DFT results

a (010)-oriented CsAsH surface (space group C2/m) (14.1 Å thick film) was studied in HSE06, where its electron affinity equals 2.08 eV.
a (11-20)-oriented ordered Mg0.25Zn0.75S0.25Se0.75 surface (space group P3m1) (6.0 Å thick film) was studied in HSEsol, where its electron affinity equals 3.25 eV.
a (010)-oriented SnAg2RaS4 surface (space group I222) (7.2 Å thick film) was studied in SCAN+rVV10, where its electron affinity equals 3.99 eV.
Within HSE06, a (010)-oriented Sb2Se3 surface (space group P2_1/m) (4.0 Å thick film) is found to have an electron affinity of 3.42 eV. In the lab, Sb2Se3 (Pnma) shows an electron affinity of 4.15 eV.
a (10-11)-oriented CdO surface (space group P6_3/mmc) (8.2 Å thick film) was studied in PBEsol, where its electron affinity equals 5.51 eV.
Within PBEsol, a (100)-oriented Al2CuAgTe4 surface (space group I-42m) (15.2 Å thick film) is found to have an electron affinity of 4.55 eV.
Within r2SCAN, a neutral Te vacancy (V_Te) in a sheet of SiBiTe3 (30-site supercell) (remark: doubtful) is found to have an electron affinity of 4.30 eV.
Within LDA, the (11-20) surface of Ga2AlB2As5 (space group R3m) (7.5 Å film) is found to have an electron affinity of 4.33 eV.
a (100)-oriented Co2NbScSb2 surface (space group Pmn2_1) (10.5 Å thick film) was studied in HSE06, where its electron affinity equals 3.77 eV.
Within PBEsol, a 2D sheet of TiHf2Se6 is found to have an electron affinity of 5.33 eV.
Within r2SCAN, a (010)-oriented CaRb2Br4 surface (space group C2/m) (10.8 Å thick film) is found to have an electron affinity of 1.80 eV.
a (100)-oriented Ag2SiSe3 surface (space group Cmc2_1) (6.0 Å thick film) was studied in LDA, where its electron affinity equals 4.32 eV.
Within TM, a 2D sheet of ordered W0.5Mo0.5S0.5Se1.5 (space group P2_1/m) (2 monolayers) is found to have an electron affinity of 3.68 eV.
Within r2SCAN, a (11-20)-oriented BiAgSr surface (space group P6_3mc) (4.9 Å thick film) is found to have an electron affinity of 3.18 eV.
Within SOGGA, a (001)-oriented AlSiP3 surface (space group Pnma) (6.1 Å thick film) is found to have an electron affinity of 4.02 eV.
a (11-20)-oriented IrCuS2 surface (space group R-3m) (7.1 Å thick film) was studied in HSE12s, where its electron affinity equals 4.64 eV.
Within rVV10, a 2D sheet of BiSnSbTe4 (space group P2/m) (2 monolayers) is found to have an electron affinity of 4.58 eV.
a (110)-oriented Tl3Na2Br5 surface (space group C2/m) (8.4 Å thick film) was studied in PBEsol, where its electron affinity equals 2.50 eV.
Within r2SCAN, a (100)-oriented HoSF surface (space group P4/nmm) (3.7 Å thick film) is found to have an electron affinity of 5.39 eV.
Within HISS, a (100)-oriented BaS3 surface (space group Aea2) (6.8 Å thick film) is found to have an electron affinity of 2.72 eV.
a (110)-oriented PbS2 surface (space group Pa-3) (9.7 Å thick film) was studied in mBEEF, where its electron affinity equals 3.32 eV.
a (11-20)-oriented HgGeS surface (space group P3m1) (10.7 Å thick film) was studied in MS1, where its electron affinity equals 4.17 eV.
a (010)-oriented Cu2BaTe2 surface (space group Pnma) (8.8 Å thick film) was studied in BEEF-vdW, where its electron affinity equals 3.08 eV.
The (110) surface of AgAlTe2 (space group Pmn21) (7.9 Å film) was studied in r2SCAN+SOC, where its electron affinity equals 3.89 eV.
A 2D sheet of GeS was studied in r2SCAN (remark: doubtful), where its electron affinity equals 3.92 eV.
A substitutional S impurity at the Se site (S_Se) (site 2 of 3) in a sheet of ordered MoSe1.5Te0.5 (substituted fraction x = 1/18) was studied in LDA (remark: doubtful), where its electron affinity equals 4.20 eV.
Within HSE06, a neutral As vacancy in a sheet of AsSe2 (30-atom cell) (remark: doubtful: the k-mesh, or the interpolation on it, may be too coarse) is found to have an electron affinity of 5.31 eV.
Within HLE16, a (010)-oriented ordered Cd0.5Zn0.5O surface (space group Pna2_1) (6.9 Å thick film) is found to have an electron affinity of 4.69 eV.
a (100)-oriented VCs2F4 surface (space group I4/mmm) (4.2 Å thick film) was studied in HSE03 (remark: not the ground state), where its electron affinity equals 0.81 eV.
The (010) surface of In3Ga2PAs4 (space group Cm) (8.3 Å film) was studied in r2SCAN, where its electron affinity equals 3.81 eV.
Within r2SCAN+D3(BJ), a 2D sheet of Y2CBr2 (space group R-3m) (3 monolayers) is found to have an electron affinity of 4.69 eV.
A sheet of LaH2I (space group R-3m) (2 layers) was studied in r2SCAN+rVV10, where its electron affinity equals 3.76 eV.